DFT results

InGaZnO4 in a low-density amorphous state at 5.53 g/cm³, O atom (bonded to 1 Ga and 2 Zn at 1.83 to 2.00 Å), defect-free, quenched sample 7
functional: r2SCAN with semicore states
remark: such values missed their lab check; a learned potential made the glass
electric quadrupole coupling constant C_Q of the O-17 nucleus: -3.68 MHz

amorphous In-Ga-Zn oxide (In:Ga:Zn = 2:1:1), O atom (bonded to 1 In, 1 Ga and 1 Zn; 3.93 Å from the defect) at interstitial H (charge +1; as a hydroxyl; nearest metals Zn at 2.5 Å, Ga at 2.5 Å, In at 2.6 Å, Ga at 2.7 Å and In at 2.8 Å)
functional: LAK on r2SCAN geometries
remark: such values missed their lab check; a learned potential made the glass
electric quadrupole coupling constant C_Q of the O-17 nucleus: 3.37 MHz

amorphous Ga2O3, O atom (bonded to 4 Ga; 3.42 Å from the defect) at interstitial H (charge -1; as a hydroxyl; nearest metals Ga at 2.4 Å, Ga at 2.7 Å, Ga at 2.8 Å, Ga at 2.9 Å and Ga at 3.1 Å)
functional: r2SCAN meta-GGA
remark: such values missed their lab check; a learned potential made the glass; metals trap two of the electrons, and in HSE06 such forms are almost never as stable as charge +1
electric quadrupole coupling constant C_Q of the O-17 nucleus: -4.37 MHz
asymmetry parameter of the nuclear quadrupole interaction: 0.32

amorphous Ga-Zn oxide (Ga:Zn = 1:2), O atom (bonded to 4 Zn at 1.91 to 2.15 Å), defect-free, quenched sample 2
functional: r2SCAN with semicore states
remark: such values missed their lab check; a learned potential made the glass
electric quadrupole coupling constant C_Q of the O-17 nucleus: 3.80 MHz

a-InGaZnO (In:Ga:Zn = 1:2:1), O atom (bonded to 2 Ga and 1 Zn; 2.24 Å from the defect) at interstitial H (charge +1; as a hydroxyl; nearest metals Ga at 2.4 Å, Ga at 2.4 Å, Zn at 2.4 Å, Ga at 2.7 Å and Zn at 2.8 Å)
functional: HSE06 on r2SCAN geometries
remark: such values missed their lab check; a learned potential made the glass
electric quadrupole coupling constant C_Q of the O-17 nucleus: 5.10 MHz

amorphous Ga-Zn-O with Ga:Zn = 1:1, O atom (bonded to 3 Ga; to 4 Ga without the defect; 3.62 Å from the defect) at interstitial H (charge -1; as a hydroxyl; nearest metals Ga at 2.3 Å, Zn at 2.5 Å, Zn at 2.8 Å, Zn at 2.9 Å and Zn at 3.0 Å)
functional: HSE06 on r2SCAN geometries
remark: such values missed their lab check; a learned potential made the glass; metals trap two of the electrons, and in HSE06 such forms are almost never as stable as charge +1; includes a lasting rearrangement of the glass
electric quadrupole coupling constant C_Q of the O-17 nucleus: 4.02 MHz

a-InGaZnO (In:Ga:Zn = 2:3:1), O atom (bonded to 1 In, 1 Ga and 1 Zn at 1.80 to 2.13 Å), defect-free, quenched sample 2
functional: r2SCAN with semicore states
remark: such values missed their lab check; a learned potential made the glass
electric quadrupole coupling constant C_Q of the O-17 nucleus: 6.09 MHz

amorphous In-Ga-Zn oxide (In:Ga:Zn = 1:3:2), O atom (bonded to 2 In and 1 Ga; 3.03 Å from the defect) at interstitial H (charge +1; as a hydroxyl; nearest metals Ga at 2.4 Å, Ga at 2.5 Å, Ga at 2.5 Å, Ga at 2.7 Å and In at 3.2 Å)
functional: r2SCAN meta-GGA
remark: such values missed their lab check; a learned potential made the glass
electric quadrupole coupling constant C_Q of the O-17 nucleus: 5.69 MHz
asymmetry parameter of the nuclear quadrupole interaction: 0.83

a-InGaZnO (In:Ga:Zn = 3:2:1), O atom (bonded to 2 In and 2 Ga at 1.90 to 2.41 Å), defect-free, quenched sample 1
functional: r2SCAN meta-GGA
remark: such values missed their lab check; a learned potential made the glass
electric quadrupole coupling constant C_Q of the O-17 nucleus: 3.61 MHz
asymmetry parameter of the nuclear quadrupole interaction: 0.89

amorphous In-Ga-Zn oxide (In:Ga:Zn = 2:1:2), O atom (neighbours Zn at 1.98 Å (which has 4 O), Zn at 2.07 Å (4 O), In at 2.16 Å (6 O), In at 2.18 Å (6 O); 2.74 Å from the defect) at an O vacancy holding one H (charge +1; as H on metal; the missing O was bonded to 2 Ga and 1 Zn; nearest metals Ga at 1.8 Å, Zn at 2.1 Å, Ga at 2.3 Å, Zn at 2.9 Å and In at 3.2 Å)
functional: LAK on r2SCAN geometries
remark: such values missed their lab check; a learned potential made the glass
electric quadrupole coupling constant C_Q of the O-17 nucleus: 2.59 MHz
asymmetry parameter of the nuclear quadrupole interaction: 0.36

amorphous In-Zn-O with In:Zn = 1:1, O atom (bonded to 1 In and 3 Zn; 3.02 Å from the defect) at an O vacancy (charge +2; the missing O was bonded to 1 In and 3 Zn; nearest metals Zn at 1.9 Å, In at 2.1 Å, Zn at 2.2 Å, Zn at 3.1 Å and Zn at 3.2 Å)
functional: r2SCAN meta-GGA
remark: such values missed their lab check; a learned potential made the glass
electric quadrupole coupling constant C_Q of the O-17 nucleus: 1.46 MHz
asymmetry parameter of the nuclear quadrupole interaction: 0.78

amorphous In-Ga-O with In:Ga = 1:5, O atom (bonded to 1 In and 2 Ga; 3.16 Å from the defect) at an O vacancy (charge 0; the missing O was bonded to 2 In and 2 Ga; nearest metals In at 2.0 Å, In at 2.0 Å, Ga at 2.1 Å, Ga at 2.5 Å and Ga at 3.1 Å)
functional: HSE06 on r2SCAN geometries
remark: such values missed their lab check; a learned potential made the glass
electric quadrupole coupling constant C_Q of the O-17 nucleus: 6.00 MHz

amorphous In-Ga-O with In:Ga = 1:1, O atom (bonded to 1 In and 2 Ga; 3.46 Å from the defect) at interstitial H (charge -1; as H on metal; nearest metals Ga at 1.7 Å, Ga at 2.2 Å, In at 2.3 Å, In at 2.9 Å and Ga at 3.1 Å)
functional: LAK on r2SCAN geometries
remark: such values missed their lab check; a learned potential made the glass; usually not the lowest form at this charge; includes a lasting rearrangement of the glass
electric quadrupole coupling constant C_Q of the O-17 nucleus: 2.90 MHz

amorphous In-Ga-Zn oxide (In:Ga:Zn = 5:1:3), O atom (bonded to 2 In and 2 Zn; 3.96 Å from the defect) at interstitial H (charge -1; as a hydroxyl; nearest metals Zn at 2.4 Å, In at 2.6 Å, Zn at 2.6 Å, In at 2.7 Å and Zn at 2.9 Å)
functional: r2SCAN meta-GGA
remark: such values missed their lab check; a learned potential made the glass; it may ionize in a larger cell; metals trap two of the electrons, and in HSE06 such forms are almost never as stable as charge +1; includes a lasting rearrangement of the glass
electric quadrupole coupling constant C_Q of the O-17 nucleus: 2.98 MHz
asymmetry parameter of the nuclear quadrupole interaction: 0.75

a-InGaZnO (In:Ga:Zn = 10:1:1), O atom (bonded to 4 In; 2.94 Å from the defect) at an O vacancy holding one H (charge -1; as H on metal; the missing O was bonded to 4 In; nearest metals In at 1.7 Å, In at 1.9 Å, In at 2.2 Å, In at 3.1 Å and In at 3.7 Å)
functional: LAK on r2SCAN geometries
remark: such values missed their lab check; a learned potential made the glass; it may ionize in a larger cell; metals trap two of the electrons, and in HSE06 such forms are almost never as stable as charge +1
electric quadrupole coupling constant C_Q of the O-17 nucleus: -2.64 MHz

amorphous Ga-Zn oxide (Ga:Zn = 5:1), O atom (bonded to 3 Ga at 1.81 to 2.02 Å), defect-free, quenched sample 1
functional: HSE06 on r2SCAN geometries
remark: such values missed their lab check; a learned potential made the glass
electric quadrupole coupling constant C_Q of the O-17 nucleus: 5.70 MHz

a-InGaZnO (In:Ga:Zn = 3:1:2), O atom (bonded to 3 In and 1 Zn; 3.91 Å from the defect) at interstitial H (charge -1; as a hydroxyl; nearest metals Ga at 2.3 Å, In at 2.7 Å, In at 2.7 Å, Zn at 3.1 Å and In at 3.2 Å)
functional: r2SCAN meta-GGA
remark: such values missed their lab check; a learned potential made the glass; metals trap two of the electrons, and in HSE06 such forms are almost never as stable as charge +1; includes a lasting rearrangement of the glass
electric quadrupole coupling constant C_Q of the O-17 nucleus: -1.72 MHz
asymmetry parameter of the nuclear quadrupole interaction: 0.62

a-InGaZnO (In:Ga:Zn = 1:1:2), O atom (bonded to 2 Ga and 2 Zn; 3.34 Å from the defect) at interstitial H (charge -1; as H on metal; nearest metals Zn at 1.7 Å, In at 1.9 Å, Zn at 2.3 Å, Zn at 2.9 Å and Ga at 3.1 Å)
functional: r2SCAN meta-GGA
remark: such values missed their lab check; a learned potential made the glass; usually not the lowest form at this charge; includes a lasting rearrangement of the glass
electric quadrupole coupling constant C_Q of the O-17 nucleus: 2.58 MHz
asymmetry parameter of the nuclear quadrupole interaction: 0.21

amorphous In-Ga-O with In:Ga = 2:1, O atom (bonded to 3 In and 1 Ga at 1.94 to 2.24 Å), defect-free, quenched sample 2
functional: LAK on r2SCAN geometries
remark: such values missed their lab check; a learned potential made the glass
electric quadrupole coupling constant C_Q of the O-17 nucleus: 2.32 MHz

a-InGaZnO (In:Ga:Zn = 1:3:6), O atom (bonded to 1 Ga and 3 Zn; 3.91 Å from the defect) at interstitial H (charge -1; as a hydroxyl; nearest metals Ga at 2.3 Å, Zn at 2.4 Å, Zn at 2.7 Å, Zn at 2.8 Å and In at 3.0 Å)
functional: HSE06 on r2SCAN geometries
remark: such values missed their lab check; a learned potential made the glass; metals trap two of the electrons, and in HSE06 such forms are almost never as stable as charge +1
electric quadrupole coupling constant C_Q of the O-17 nucleus: 3.36 MHz

amorphous In2O3, O atom (bonded to 4 In; 3.87 Å from the defect) at interstitial H (charge -1; as a hydroxyl; nearest metals In at 2.9 Å, In at 2.9 Å, In at 2.9 Å, In at 3.0 Å and In at 3.0 Å)
functional: HSE06 on r2SCAN geometries
remark: such values missed their lab check; a learned potential made the glass; it may ionize in a larger cell; metals trap two of the electrons, and in HSE06 such forms are almost never as stable as charge +1; includes a lasting rearrangement of the glass
electric quadrupole coupling constant C_Q of the O-17 nucleus: 1.60 MHz

a-InGaZnO (In:Ga:Zn = 2:2:1), O atom (bonded to 3 In and 1 Zn; 3.38 Å from the defect) at interstitial H (charge -1; as a hydroxyl; nearest metals In at 2.5 Å, In at 2.7 Å, Ga at 2.8 Å, In at 2.8 Å and In at 2.9 Å)
functional: r2SCAN meta-GGA
remark: such values missed their lab check; a learned potential made the glass; metals trap two of the electrons, and in HSE06 such forms are almost never as stable as charge +1
electric quadrupole coupling constant C_Q of the O-17 nucleus: -2.28 MHz
asymmetry parameter of the nuclear quadrupole interaction: 0.34

a-InGaZnO (In:Ga:Zn = 4:1:1), O atom (bonded to 2 In, 1 Ga and 1 Zn; 3.25 Å from the defect) at interstitial H (charge +1; as a hydroxyl; nearest metals Ga at 2.4 Å, In at 2.6 Å, In at 2.6 Å, In at 2.9 Å and Ga at 3.2 Å)
functional: r2SCAN meta-GGA
remark: such values missed their lab check; a learned potential made the glass
electric quadrupole coupling constant C_Q of the O-17 nucleus: -2.10 MHz
asymmetry parameter of the nuclear quadrupole interaction: 0.56

amorphous In-Ga-Zn oxide (In:Ga:Zn = 1:1:4), O atom (bonded to 4 Zn at 1.93 to 2.13 Å), defect-free, quenched sample 2
functional: LAK on r2SCAN geometries
remark: such values missed their lab check; a learned potential made the glass
electric quadrupole coupling constant C_Q of the O-17 nucleus: -2.03 MHz